Al3N2As [P63mc], Zn substituting for Al (next to 4 N), 1 in 24
functional: r2SCAN meta-GGA
lattice constant a: 3.361 Å
lattice constant c: 16.92 Å
mean distance from the doped site to its 4 nearest neighbours: 2.101 Å
change in volume per atom: -0.198 %